First-principles data

crystal; system; functional; remark; result
clean (110) surface of GaAs; reaction Sb2(g) → Sb2* (adsorption of a growth species), periodic surface cell, 1.35 nm²; ωB97M-V//r2SCAN+rVV10; "not checked against measurements; its electronic state is in doubt"; adsorbate binding energy Eb (negative if bound) -1.64 eV
atomic phosphorus on W(100); 1.2 P/nm², most stable site; r2SCAN+rVV10 on rescaled rev-vdW-DF2 geometries; the same calculation in rev-vdW-DF2 missed its lab check on pure metals; binding energy of P to the surface with respect to gaseous PH3 minus 3/2 H2 (negative when exothermic) -3.62 eV